DFT results

According to DFT-r2SCAN, PbScY (space group I4/mmm, #139) has an average volume per atom of 27.2 A^3/atom.